Simulation summary

monoclinic CsRb3Np2Te6 (space group C2/m) | r2SCAN+rVV10 | sizes of spin moments (with spin-orbit coupling, Np) 3.26 μB | sizes of spin moments (with spin-orbit coupling, Te) 0.13 μB
tetragonal MnPd15Au4 (space group P4/mmm) | r2SCAN | sizes of spin moments (with spin-orbit coupling, Mn) 4.18 μB | net spin moment (with spin-orbit coupling) 6.88 μB per formula unit
MgNiAu2O6 (space group C2/c) | r2SCAN+U | sizes of spin moments (with spin-orbit coupling, Ni) 1.42 μB
monoclinic NiSbO2Cl (space group P21/m) | r2SCAN+U+rVV10 | sizes of spin moments (with spin-orbit coupling, Ni) 1.67 μB